{"formula": "pristine p(2×2)-reconstructed Ge(100) with buckled dimers", "case": "surface Ge atom (bonded to 3 Ge, and to O of the adsorbate; 0.6 Å below the adsorbate-free surface's top heavy atom) beside intact adsorbed iPrOH, θ = 0.78 nm⁻²", "xc": "HSE06 ΔSCF on r2SCAN+rVV10 geometries", "remark": "a 3p hole stands in for the 3d one", "Ge 3d5/2 binding energy (referenced to the vacuum level of the adsorbate-free surface, calibrated to one measured line) [eV]": 34.35, "Ge 3d5/2 binding energy shift relative to the substrate peak [eV]": 0.53}